Computed values

GGA-PBEsol gives Mg2GeO4 (magnesium orthogermanate) in #122 a G_H of 34.83 GPa, an aggregate Young's modulus Y (VRH) of 90.10 GPa and a C44 of 59.86 GPa. Experiment gives Mg2GeO4 (spinel, Fd-3m) a shear modulus of 110 GPa (single crystal, 298 K). MACE-MPA-0 (machine-learned potential) gives LiNi5 in #155 a G_H of 63.87 GPa, an aggregate Young's modulus Y (VRH) of 167.8 GPa, an energy difference ΔE with respect to the P-62m phase of -11.00 meV/atom, a ν_VRH of 0.313, a v_L (polycrystal) of 5.563 km s⁻¹ and a transverse wave speed c_T in a polycrystalline solid of 2.900 km s⁻¹.